Calculated properties

Co3Ga2Al2 in R-3m, (10-11) surface, 10.2 Å film
functional: BEEF-vdW
net magnetization: 0.12 Bohr magnetons per atom

SrIrGaO₆ in P312, Zn_Ga center, 1/6 substitution
functional: PBEsol
near-Fermi-level density of states (DOS, window half-width ≈ 0.4 eV): 0.620 states/eV per atom